Formula	Case	Theory	Remark	Result
amorphous InGaZnO4 (cooled at 3 K/ps)	O atom (neighbours Zn at 2.13 Å (which has 4 O), In at 2.16 Å (5 O), In at 2.16 Å (4 O), In at 2.28 Å (5 O); 2.83 Å from the defect) at an O vacancy (charge +2; the missing O was bonded to 3 In; nearest metals In at 2.2 Å, In at 2.3 Å, In at 2.4 Å, Zn at 2.8 Å and Ga at 3.4 Å)	HSE06 ΔSCF on r²SCAN geometries	not checked against measurements; a learned potential made the glass; includes a lasting rearrangement of the glass; without the cell's charged background, about 0.2 eV higher per unit of positive charge	O 1s chemical shift in binding energy, referenced to the average of all O sites in the defect-free film 0.78 eV
α-cristobalite SiO2(101) slab with single (Q3) silanols at a coverage of 4.9 nm⁻²	O atom (bonded to C and Nb; one of 5 alike) of intact adsorbed Nb(OEt)5, areal coverage of 0.61 per square nanometer	PBEsol ΔSCF on r²SCAN+rVV10 geometries	not checked against measurements	core-level O 1s binding-energy shift (relative to O bonded to C and Nb in gaseous Nb(OEt)5) -0.37 eV
hydroxylated monoclinic HfO2(-111), with 2.3 terminal OH and 2.3 bridging OH per nm²	O atom (bonded to H and C, and to Hf of the surface; donating an H bond to O) of intact adsorbed iPrOH, coverage 0.76 per nm²	HSE06 ΔSCF on r²SCAN+rVV10 geometries	not checked against measurements	core-level O 1s binding-energy shift (relative to O bonded to H and C in gaseous iPrOH) -0.86 eV
amorphous HfO2 film with Ti3AlC(001) top and bottom electrodes	O atom (bonded to 1 Al at 1.96 Å, 2 Hf at 2.12 to 2.16 Å and 1 Ti at 2.54 Å; 1.8 Å into the amorphous HfO2 from the electrode's outer plane) in a stack	LAK ΔSCF on r²SCAN geometries	atoms' shifts narrowly missed their lab check; one small model of the interface; the stack's own moments are left out; the shift's zero is unsure by a few tenths of an eV	O 1s core-level shift with respect to the mean binding energy in a-HfO2 3–5.5 Å from the metal -0.31 eV
monoclinic Ga2O3	Te at the O position (Te_O), charge 0, on the O site with 3 Ga at 1.84 to 1.94 Å, atom: O with 4 Ga at 1.87 to 2.13 Å, 4.3 Å from the defect	HSE06 ΔSCF on r²SCAN geometries	such values missed their lab check	O 1s core-level shift relative to the same site in the perfect crystal 0.24 eV; ΔEB(O 1s) relative to the perfect-crystal O site average 0.34 eV
amorphous In-Ga oxide (In:Ga = 1:1)	O atom (neighbours Ga at 1.88 Å (which has 5 O), Ga at 1.89 Å (4 O), In at 2.17 Å (5 O)), defect-free, quenched sample 1	LAK ΔSCF on r²SCAN geometries	not checked against measurements; a learned potential made the glass	O 1s chemical shift in binding energy, referenced to the average of all O sites in the defect-free film 0.00 eV
amorphous gallium-zinc oxide (1:1 Ga:Zn)	O atom (neighbours Ga at 1.80 Å (which has 4 O), Zn at 1.88 Å (4 O), Zn at 2.03 Å (4 O)), defect-free, melt-quenched sample 2	r²SCAN ΔSCF	not checked against measurements; a learned potential made the glass	O 1s chemical shift in binding energy, referenced to the average of all O sites in the defect-free film -0.23 eV
(0001)-oriented α-Al2O3 with its surface hydroxylated to 15.3 bridging OH per nm²	O atom (in C3H8AlO2; bonded to H and Al) of the adsorbed product of the step O-AlMe(OiPr)* + H2O → O-Al(OH)(OiPr)* + CH4 (earlier: AlMe2(OiPr) monomer binds at O-H and loses Me as CH4), areal coverage of 0.73 per square nanometer	HSE06 ΔSCF on r²SCAN+rVV10 geometries	not checked against measurements; the product may have lower forms	O 1s core-level shift with respect to O bound to 2 H atoms in gaseous H2O -4.65 eV
amorphous Al2O3 between TiN(001) electrodes with 5.2 more O per nm²	O atom (bonded to 1 Ti at 1.70 Å and 1 Al at 1.84 Å with an angle of 172°; 1.9 Å into the amorphous Al2O3 from the electrode's outer plane) in a stack	LAK ΔSCF on r²SCAN geometries	atoms' shifts narrowly missed their lab check; one small model of the interface; the stack has a lower, rebuilt form; the shift's zero is unsure by a few tenths of an eV	O 1s core-level shift with respect to the mean binding energy in a-Al2O3 3–5.5 Å from the metal -1.44 eV
amorphous In-Ga-Zn oxide (In:Ga:Zn = 2:1:2)	O atom (neighbours Ga at 1.87 Å (which has 4 O), Ga at 1.88 Å (4 O), Zn at 2.16 Å (5 O); 1.51 Å from the defect) at an O vacancy (charge +2; the missing O was bonded to 2 In, 1 Ga and 1 Zn; nearest metals Zn at 1.9 Å, Ga at 2.0 Å, In at 2.4 Å, In at 2.6 Å and Ga at 3.3 Å)	r²SCAN ΔSCF	not checked against measurements; a learned potential made the glass; without the cell's charged background, about 0.2 eV higher per unit of positive charge	O 1s chemical shift in binding energy, referenced to the average of all O sites in the defect-free film 0.68 eV
Si(100)-(2×1), with one OH and one H on each dimer, and every OH on the same side of the row	O atom (in OH; bonded to H, and to Si of the surface; accepting an H bond from O) of reacted H2O2 (split into 2 × OH (on Si)), coverage 0.85 per nm²	r²SCAN ΔSCF on r²SCAN+rVV10 geometries	not checked against measurements; other products may be lower	O 1s core-level shift with respect to O bound to H and another O in gaseous H2O2 -3.62 eV; initial-state part of the O 1s shift (relative to O bonded to H and O in gaseous H2O2) -1.26 eV; final-state (screening) part of the O 1s shift (relative to O bonded to H and O in gaseous H2O2) -2.36 eV
HfO2/SiO2 gate stack on Si(001)	O atom (bonded to 2 Si at 1.64 to 1.68 Å with an angle of 126°; 2.7 Å from the defect's centre; 1.8 Å into the amorphous SiO2 from the SiO2/HfO2 interface nearest the channel's lower face) at an O vacancy (charge 0; 1.3 Å into the amorphous SiO2 from the Si/SiO2 interface at the channel's lower face) in a stack	PBEsol ΔSCF on HSE06 geometries	atoms' shifts narrowly missed their lab check; one small model of the interface	EB(O 1s) − mean EB(O 1s, interior of defect-free a-SiO2 on the upper channel face) -0.18 eV; initial-state part of the O 1s shift (relative to the mean line inside the amorphous SiO2 on the channel's upper face without the defect) 0.28 eV; final-state (screening) part of the O 1s shift (relative to the mean line inside the amorphous SiO2 on the channel's upper face without the defect) -0.46 eV